DFT results

Nb2MoGe6 (space group C222), (001) surface, 20.1 Å film by LDA (remark: doubtful: it includes the strain energy of another functional's geometry) → γ_surf 1.93 J/m2
orthorhombic Cu3InO2(010) (space group Cmce), 11.0 Å slab by r2SCAN+rVV10 → γ_surf 0.35 J/m2
hexagonal Ca5Pb3(10-11) (space group P6_3/mcm), 13.0 Å slab by PET-OMat-S (machine-learned potential) → γ_surf 0.50 J/m2
cubic PuRh3(111) (space group Pm-3m), 4.5 Å slab by LDA → γ_surf 2.23 J/m2
orthorhombic Ru5Ta2V(100) (space group Pbam), 8.0 Å slab by r2SCAN+SOC (remark: doubtful: it includes the strain energy of another functional's geometry) → γ_surf 3.15 J/m2
tetragonal CsKS(100) (space group P4/nmm), 12.6 Å slab by r²SCAN → γ_surf 0.28 J/m2
monoclinic rhodium diarsenide (RhAs2) (space group P2_1/c), (001) surface, 8.4 Å slab by MS2 (remark: doubtful: it includes the strain energy of another functional's geometry) → γ_surf 1.26 J/m2
orthorhombic MoSiZr(010) (space group Pnma), 5.2 Å slab by GGA-PBEsol → γ_surf 2.78 J/m2
MgIrRhAl (space group F-43m), (110) surface, 4.3 Å film by HSE12s (remark: doubtful: it includes the strain energy of another functional's geometry) → γ_surf 2.14 J/m2
monoclinic PdPtSe2Te2(010) (space group Pc), 19.6 Å slab by LAK (remark: doubtful: it includes the strain energy of another functional's geometry) → γ_surf -0.06 J/m2
tetragonal GaRu3Ti2(101) (space group P4/mmm), 11.5 Å slab by vdW-DF-C09 (remark: doubtful: it includes the strain energy of another functional's geometry) → γ_surf 3.26 J/m2
Ga2Ge2O7 (space group P21/c), (010) surface, 4.9 Å film by HSE → γ_surf 0.74 J/m2
monoclinic Cr2F8MnZn(100) (space group C2/m), 3.4 Å slab by GGA-PBEsol (remark: not the ground state) → γ_surf 0.50 J/m2
monoclinic Ru2Si(001) (space group C2/m), 16.2 Å slab by HSE12s (remark: doubtful: it includes the strain energy of another functional's geometry) → γ_surf 2.45 J/m2
rhombohedral bismuth indate (BiInO3) (space group R3c), (11-20) surface, 8.8 Å slab by GGA-PBEsol → γ_surf 0.99 J/m2
orthorhombic CuS2Sr(001) (space group Cmcm), 9.0 Å slab by r2SCAN+SOC (remark: doubtful: it includes the strain energy of another functional's geometry) → γ_surf 0.59 J/m2
tetragonal Hf5N4(100) (space group I4/m), 10.6 Å slab by HSE (remark: doubtful: it includes the strain energy of another functional's geometry) → γ_surf 2.22 J/m2
hexagonal gadolinium(III) oxide(0001) (space group P-3m1), 11.7 Å slab by r²SCAN (remark: doubtful: it includes the strain energy of another functional's geometry) → γ_surf 0.87 J/m2
tetragonal GaNiZr4(101) (space group P4/mcc), 8.2 Å slab by r2SCAN-L (remark: doubtful: it includes the strain energy of another functional's geometry) → γ_surf 1.67 J/m2
tetragonal Pd2TiZn3(110) (space group P4mm), 4.5 Å slab by HSE (remark: doubtful: it includes the strain energy of another functional's geometry) → γ_surf 1.16 J/m2
delafossite copper(I) aluminate(11-20) (space group R-3m), 7.1 Å slab by r²SCAN → γ_surf 1.57 J/m2
tetragonal Al2AsBi(110) (space group I-42d), 6.4 Å slab by HSE → γ_surf 0.63 J/m2
monoclinic Au3Ge2Sn2(110) (space group C2/m), 11.3 Å slab by HSE (remark: doubtful: it includes the strain energy of another functional's geometry) → γ_surf 0.48 J/m2
HgAs2 (space group P-3m1), (10-11) surface, 5.6 Å film by HSE (remark: doubtful: it includes the strain energy of another functional's geometry) → γ_surf 0.18 J/m2